Simulation summary

Q: What does r²SCAN+rVV10 give for BaSrRhP (No. 38)?
A: The plasma frequency ω$_{p}$ is 0.77 eV, the v$_{F}$,rms is 2.16 ×10⁵ m/s, the ρλ is 203 ×10⁻¹⁶ Ω m², the min. plasma freq. is 0.55 eV, the largest principal value of ω$_{p}$ is 1.05 eV and the best-axis ρλ is 142 ×10⁻¹⁶ Ω m².

Task: estimate the r²SCAN+rVV10 result for Sn$_{6}$As$_{2}$Te$_{3}$Se (No. 12).
Answer: volume-specific absorption cross-section σ$_{abs}$/V of a small sphere in H₂O (400–700 nm) 8.2 μm²/μm³ and volume-specific absorption cross-section σ$_{abs}$/V of a small sphere in H₂O (700–1350 nm) 2.1 μm²/μm³

Q: What does r2SCAN give for Ba2Ag2Zn (C2/m)?
A: The Ba 5p orbital occupancy per atom is 6.0, the occupied Ba 5p band center relative to the Fermi level is -14.31 eV, the Ag 4d orbital occupancy per atom is 9.9, the occupied Ag 4d band center relative to the Fermi level is -4.99 eV, the Zn 3d orbital occupancy per atom is 10 and the occupied Zn 3d band center relative to the Fermi level is -7.56 eV.

Task: estimate the r2SCAN result for SrCaMg$_{2}$Si$_{2}$ (No. 164).
Answer: shear modulus G 34.2 GPa, tensile modulus 81.8 GPa, Poisson's ratio 0.20, volumetric mass density 2.63 g/cm^3, bulk modulus −V(∂P/∂V) 41.0 GPa and A^U 0.90

Task: estimate the r2SCAN result for La8Rh3Ir (Cm) (remark: elastically unstable).
Answer: volumetric mass density 7.02 g/cm^3

Task: estimate the r2SCAN result for CaBiF$_{5}$ (No. 15).
Answer: modulus of the bismuth nuclear quadrupole coupling e²Qq/h 257 MHz and position of the highest-frequency peak in the bismuth NQR spectrum 42.2 MHz

Q: What does HSE06 give for Cu2Mg3Si4O14 (C2/c)?
A: The calculated VBM–CBM gap is 2.15 eV.

Q: What does r2SCAN give for cubic Mg4ScLa (F-43m, cubic)?
A: The color coordinate L* is 82, the a* value is -1, the CIE b* is -1 and the CIELAB chroma is 2.

Task: estimate the r2SCAN result for Zr2Rh3Zn (P-3m1).
Answer: Im ε$_{inter}$ at ħω = 0.5 eV 55, Im ε$_{inter}$ at ħω = 0.75 eV 34, Im ε$_{inter}$ at ħω = 1 eV 26, Im ε$_{inter}$ at ħω = 1.25 eV 22, Im ε$_{inter}$ at ħω = 1.5 eV 21 and Im ε$_{inter}$ at ħω = 2 eV 13

Q: What does r2SCAN give for CaIrSn (Pnma)?
A: The minimum Ir–Sn interatomic distance is 2.68 Å and the minimum Ca–Ir interatomic distance is 3.02 Å.

Task: estimate the r²SCAN+rVV10 result for GdUTe$_{6}$ (No. 38).
Answer: μ_U 2.56 μB

Q: What does r2SCAN give for Ag$_{2}$AuV$_{3}$S$_{6}$ (No. 189)?
A: The largest magnetic moment from the spin density integrated over an atomic sphere is 0.78 μB.

Q: What does HSE06 give for K$_{3}$Nb$_{2}$AsSe$_{11}$ (No. 9)?
A: The calculated minimum vertical gap between the valence and conduction bands is 2.01 eV and the calculated E$_{gap}$ with SO coupling is 1.92 eV.

Q: What does r2SCAN give for CaZnAs$_{2}$ (No. 129)?
A: The worst-axis ρ$_{0λ}$ is 247 ×10⁻¹⁶ Ω m².

Q: What does r2SCAN give for Tl$_{2}$AcMnO$_{6}$ (No. 1)?
A: The E(VB) − E(VB−1) in the spin channel of the valence-band maximum is 0.71 eV.

Task: estimate the r2SCAN result for Ca$_{2}$InSn$_{2}$ (No. 127).
Answer: DOS(E$_{F}$) (with SOC) 0.44 per eV per atom

Q: What does r2SCAN give for Sc$_{2}$Mn$_{4}$Al$_{3}$C$_{3}$ (No. 15)?
A: The bulk elastic modulus is 115 GPa.

Task: estimate the r2SCAN result for SrLa$_{2}$Si$_{2}$ (No. 127).
Answer: worst-axis ρ$_{0λ}$ 48.7 ×10⁻¹⁶ Ω m²

Q: What does r²SCAN with spin–orbit coupling give for VCrMn2 (Fm-3m)?
A: The μ₀M_spin is 0.21 T.

Task: estimate the r²SCAN+rVV10 result for Ba$_{2}$SrSnSe$_{4}$ (No. 10).
Answer: mean Bader basin volume V$_{Bader}$ of Ba 27.8 Å³, mean Bader basin volume V$_{Bader}$ of Sr 19.8 Å³, mean Bader basin volume V$_{Bader}$ of Sn 25.9 Å³ and mean Bader basin volume V$_{Bader}$ of Se 39.5 Å³

Task: estimate the GW (G0W0 from r²SCAN) result for Zn$_{2}$SnSiAs$_{4}$ (No. 82).
Answer: calculated VBM–CBM gap 1.41 eV

Task: estimate the r2SCAN result for Li$_{5}$GaS$_{4}$ (No. 11).
Answer: elastic constant C$_{46}$ -11.9 GPa

Q: What does r2SCAN give for Y$_{4}$Au$_{10}$Cd$_{3}$ (No. 64)?
A: The average net Bader charge per Y atom is 1.85 e, the average net Bader charge per Au atom is -0.86 e and the average net Bader charge per Cd atom is 0.42 e.

Q: What does r²SCAN+rVV10 give for YAgTeSe (No. 35)?
A: The minimum Ag–Se interatomic distance is 2.81 Å, the minimum Ag–Te interatomic distance is 2.81 Å and the minimum Y–Se interatomic distance is 2.84 Å.

Q: What does r2SCAN give for Cs$_{2}$PbTa$_{6}$Cl$_{18}$ (No. 148)?
A: The elastic constant C$_{15}$ is -5.2 GPa.

Q: What does r²SCAN+U give for LaBi$_{4}$Fe$_{5}$O$_{15}$ (No. 1)?
A: The Fe spin moment magnitude (with SOC) is 3.89 μB.

Task: estimate the r²SCAN+rVV10 result for monoclinic La4GeAsI2 (P2/m, monoclinic).
Answer: minimum La–Ge interatomic distance 2.98 Å, minimum La–As interatomic distance 2.99 Å and minimum La–I interatomic distance 3.42 Å

Q: What does r²SCAN+U give for CrSO$_{4}$ (No. 63)?
A: The magnetic moment is 0.00 μ_B/atom.

Q: What does r²SCAN+rVV10 give for C$_{10}$H$_{10}$B$_{2}$N$_{4}$ (No. 11)?
A: The N 2p orbital occupancy per atom is 3.3 and the barycentre of the filled part of the N 2p band referenced to the valence band edge E$_{v}$ is -5.84 eV.

Q: What does r2SCAN give for henmilite (Ca$_{2}$Cu[B(OH)$_{4}$]$_{2}$(OH)$_{4}$)?
A: The magnetic moment is 0.00 μ_B/atom.

Q: What does HSE06 give for tetragonal MnC4N6 (Mn(dca)2) (P42/mnm)?
A: The calculated minimum vertical gap between the valence and conduction bands is 5.06 eV.

Q: What does r²SCAN+U give for Cs$_{3}$TlNi$_{2}$F$_{9}$ (No. 164)?
A: The Tl spin moment magnitude (with SOC) is 0.21 μB and the Ni spin moment magnitude (with SOC) is 1.71 μB.